DFT results

Within HSE06, rhombohedral Bi2 S2 Se1 (R3̄m) is found to have a computed lowest direct bandgap of 1.41 eV.
monoclinic Dy4 S4 Te3 (C2/m) was studied in HSE06 (remark: 4f levels left out), where its computed lowest direct bandgap equals 2.10 eV.
Within HSE06, GeSiS3 (P21/c) is found to have a computed lowest direct bandgap of 3.10 eV and a computed energy gap including spin-orbit interaction of 3.08 eV.
rhombohedral Ga1 Hg1 Sb1 Te1 (R3m) was studied in HSE06, where its computed lowest direct bandgap equals 0.15 eV, its computed energy gap including spin-orbit interaction equals 0.00 eV, its crystallographic density D_x equals 6.76 g/cm³ and its energy above the convex hull of competing phases equals 11 meV atom⁻¹.
tetragonal Ag2 Cd1 Sn1 Te4 (I4̄) was studied in HSE06, where its computed lowest direct bandgap equals 0.81 eV, its computed energy gap including spin-orbit interaction equals 0.57 eV, its crystallographic density D_x equals 5.81 g/cm³ and its energy above the convex hull of competing phases equals -11 meV atom⁻¹.
Within HSE06, tetragonal Cd2 Ge1 Te4 (I4̄) is found to have a computed lowest direct bandgap of 1.32 eV, a computed energy gap including spin-orbit interaction of 1.03 eV, a crystallographic density D_x of 5.67 g/cm³ and an energy above the convex hull of competing phases of 16 meV atom⁻¹.
monoclinic Ba2 F10 Mg3 (C2/m) was studied in HSE06, where its computed lowest direct bandgap equals 9.50 eV.
Within r²SCAN+rVV10, monoclinic Ag2 Ge1 Hg1 S4 (Pc) is found to have a computed lowest direct bandgap of 0.86 eV.
lautite (CuAsS) was studied in HSE06, where its computed lowest direct bandgap equals 0.95 eV and its computed energy gap including spin-orbit interaction equals 0.56 eV.
orthorhombic Gd2 O5 Zr1 (Cmcm) was studied in HSE06, where its computed lowest direct bandgap equals 5.59 eV and its computed energy gap including spin-orbit interaction equals 5.46 eV.
Within HSE06, monoclinic In3 Na3 O8 Pt1 (C2/m) is found to have a computed lowest direct bandgap of 3.30 eV.
monoclinic Ag2 Ge1 Hg1 Se1 Te3 (Cm) was studied in HSE06, where its computed lowest direct bandgap equals 0.52 eV and its computed energy gap including spin-orbit interaction equals 0.35 eV.